DFT results

compound	system	functional	remark	result
organosilicate glass (SiCOH) with two methyl groups to three Si (modelled as Si27C18O45H54)	reaction Si-CH3 + H2 → Si-H + CH4 of one molecule with one Si-CH3 bond, at one 1.83 Å bond picked as typical, with the attacked Si bonded to 3 O and 1 C, and the leaving C to 3 H and 1 Si at angles of 109°, 111° and 112° to the bond	rev-vdW-DF2 on r²SCAN+rVV10 geometries	barely checked against measurements; the glass is a bond-switching model; other bonds change too; probably about 0.2 eV too low, to judge by coupled cluster on molecules	E(TS) − E(free molecule) − E(empty glass) 2.93 eV; barrier height from the molecule's lowest-energy configuration adjacent to the bond 2.98 eV
a shorted capacitor of polar (Pca21) Hf0.5Zr0.5O2 (001) between W(110) electrodes	8 cation planes thick, ordered alloy, bcc W strained to fit the film, abrupt single-domain model, polarization counted from cubic fluorite, with W in place of all the outermost cations and 1 O added for each outermost cation at its top interface, polarized toward the top interface, planes counted from the interface that the polarization points away from	r²SCAN+rVV10	not checked against measurements	out-of-plane polar off-centering of cations relative to anions in cation plane 2 0.27 angstrom; out-of-plane polar off-centering of cations relative to anions in cation plane 3 0.29 angstrom; out-of-plane polar off-centering of cations relative to anions in cation plane 4 0.29 angstrom; out-of-plane polar off-centering of cations relative to anions in cation plane 5 0.29 angstrom; out-of-plane polar off-centering of cations relative to anions in cation plane 6 0.30 angstrom; out-of-plane polar off-centering of cations relative to anions in cation plane 7 0.31 angstrom